Crystal, Symmetry, Case, Theory, Remark, Substitution energy [eV]
SSc, P6₃/mmc, "Ti_Sc, 1 out of 18", DFT (PBEsol), -, 1.02
Au₃Ga₂Pd₃, P6̄2m, "Zn_Pd, 1 out of 9", r2SCAN meta-GGA, doubtful, 0.67
V2MoMn, P4/mmm, "Fe substituting for Mn, 1 in 8", r2SCAN+rVV10, -, 0.27
La₂NSnY, P2/m, "Sc_Y, 1 out of 6", r2SCAN meta-GGA, -, 0.13
Mo4Co4GeSi3, C2, "Al substituting for Si (site 1 of 2), 1 in 9", HSE06 hybrid DFT, -, 0.25
tetragonal O₃PbTi, -, "Sr_Ti, 1 out of 8", r2SCAN+rVV10, -, 6.17
stannite-type CdCu₂SnTe₄, -, "Sr_Cd, 1 out of 4", r2SCAN meta-GGA, doubtful, -1.67
I₆RbScTl₂, R3, "Pb_Tl (site 1 of 2), 1 out of 6", MS0, doubtful: it includes the strain energy of another functional's geometry, 1.41